First-principles data

## ZnI2 (P-4m2)
r2SCAN+rVV10 results
calculated energy band gap: 2.85 eV
measured: ZnI2 (I41/acd): band gap 4.75 eV

## Sr2TaCu3P4 (P-3m1)
DFT-HSE06 results
calculated energy band gap: 0.00 eV